Calculations on the O–Te complex (O(P)–Te(P)) in GaP (gallium phosphide) (charge +1, spin 1/2, about C1 symmetry, nucleus: Ga with 1 O at 1.95 Å, 2 P at 2.34 to 2.37 Å and 1 Te at 2.67 Å, 3.76 Å from the atom with the most spin) with DD-PBE0 on HSE06 geometries (remark: this charge is never the stable one; the isotropic part lacks core polarization) yield an isotropic hyperfine parameter a(⁶⁹Ga) of 141 MHz and a ⁶⁹Ga anisotropic hyperfine parameter b (A∥ = a + 2b) of 5.30 MHz.
Calculations on the reaction O-H* + GaMe2Cl → O-GaMeCl* + CH4 (first ligand exchange) on β-Ga₂O₃(010), hydroxylated, terminal OH 5.8 nm⁻², bridging OH 5.8 nm⁻² (1.37 nm² cell) with transition-state theory on RPBE//r2SCAN+rVV10 (remark: r2SCAN+rVV10 missed its lab check on barriers; a lower path may exist) yield a log10 of the number of barrier crossings per second per free site from the gas at 1 Torr, 200 °C of -13.5, a log10 of the number of barrier crossings per second per free site from the gas at 1 Torr, 300 °C of -11.3, a log10 of the number of barrier crossings per second per free site from the gas at 1 Torr, 400 °C of -9.7, a log10[k(100 °C)/s⁻¹], starting from the adsorbed state of -5.7, a log10[k(200 °C)/s⁻¹], starting from the adsorbed state of -1.8 and a log10[k(300 °C)/s⁻¹], starting from the adsorbed state of 0.7.
Calculations on the Cu–vacancy complex (Cu(Zn)–V(Zn)) in ZnO (zinc oxide) (net spin 2 μB at charge -1 and 1 μB at charge -2, in a metastable form at charge -1) with HSE06 (remark: such values missed their lab check) yield a free-to-bound emission linewidth at 0 K (electron capture in charge state -1) of 0.40 eV.
Calculations on the dissociation of adsorbed SiCl₄ into adsorbed SiCl₃ and Cl on the Ni-covered, Si-terminated NiSi₂(111) surface (15.6 Ni nm⁻²) (1.15 nm² cell) with harmonic transition-state theory on optB88-vdW//rev-vdW-DF2 (remark: the same calculation in rev-vdW-DF2 missed its lab check on clean surfaces' barriers; DFT didn't follow the whole path) yield a log10(kf/s⁻¹) at 200 °C of 10.2, a log10(kf/s⁻¹) at 300 °C of 10.7, a log10(kf/s⁻¹) at 400 °C of 11.0, a lg(k_rev/s⁻¹) at 300 °C, site-normalised, unit coverages of 1.7 and a base-10 logarithm of the reactive sticking coefficient at 300 °C of 0.0.